formula & symmetry & theory & result & experiment \\
\hline
AlNiTi & P-62m & r²SCAN & ρ 5.33 g/cm^3; E_hull (compound itself excluded from the hull) -4 meV atom⁻¹; cohesive energy 4.89 eV atom⁻¹; DOS(EF) 0.53 per eV per atom & - \\
Sr2CoO4 & P21 & r²SCAN+U & average volume per atom 15.7 Å3/atom & - \\
GdLa2O4Cl & P4/mmm & r²SCAN+rVV10 & maximum local magnetic moment 6.90 Bohr magnetons; Js 0.00 T; ferromagnetic stabilization energy relative to the lowest competing magnetic order 0.0 meV per magnetic atom & - \\
MnRbCl4 & P-1 & r²SCAN+U+rVV10 & ρ 2.88 g/cm^3; E_hull (compound itself excluded from the hull) 46 meV atom⁻¹ & - \\
Cr2MnSeS3 & Cm & r²SCAN & magnetic moment 1.57 Bohr magnetons per atom & Cr2MnSeS3 (spinel, Fd-3m): saturation moment per atom = 0.42 μB (1.5 K, extrapolated to zero field, magnetization) \\
Pd2LuSb & Fm-3m & GGA-PBE & average volume per atom 19.3 Å3/atom & - \\
GdLi2KN2 & P-3m1 & r²SCAN & B0 59 GPa & - \\
Zr2N2Te & P-3m1 & GGA-PBE & formation enthalpy -1.41 eV atom⁻¹ & - \\